Computed values

crystal; symmetry; system; theory; result
Sr2Rh5Zn5; Pmmm, orthorhombic; point defect V_Zn^0 (next to 4 Rh and 4 Zn), 24-atom cell, chemical potentials of the pure elements; r²SCAN; ΔE_f 1.9 eV
TiMoB4; P6/mmm; C substituting for B, 1 in 16; MS-PBEl; DOS within ~0.4 eV of E_F 0.361 states/eV per atom
Mo2S3Te; P2/m; sheet, 3 layers; PET-OMat-S+D3(BJ) (machine-learned potential); cleavage energy E_cl 0.6 J/m^2
Ca2Cu2AsSb; P-6m2, hexagonal; -; GGA-PBEsol; bulk modulus B_0 63 GPa